{"formula": "B4 zinc monoxide", "case": "complex formed by an Ag dopant on a Zn site and Li in an interstitial position (Ag_Zn–Liᵢ), spin-1/2 center with charge +1, near-Cs symmetry", "xc": "PBEsol on HSE06 geometries", "net spin on all the Ag atoms [electrons]": 0.28, "net spin on all the Li atoms [electrons]": 0.00, "net spin on all the O atoms [electrons]": 0.62, "net spin on all the Zn atoms [electrons]": 0.11}
{"formula": "rutile titanium(IV) oxide", "sg": "P4₂/mnm", "case": "Ag dopant on a Ti site (Ag_Ti), q = -2, S = 1/2, ~C_2h", "xc": "PBEsol on HSE06 geometries", "net spin on all the Ag atoms [electrons]": 0.41, "net spin on all the O atoms [electrons]": 0.51, "net spin on all the Ti atoms [electrons]": 0.08}
{"formula": "rock-salt magnesium monoxide", "case": "Ag dopant on a Mg site (Ag_Mg), charge +1, spin 1, about Oh symmetry", "xc": "PBEsol on HSE06 geometries", "net spin on all the Ag atoms [electrons]": 0.72, "net spin on all the Mg atoms [electrons]": 0.03, "net spin on all the O atoms [electrons]": 1.25}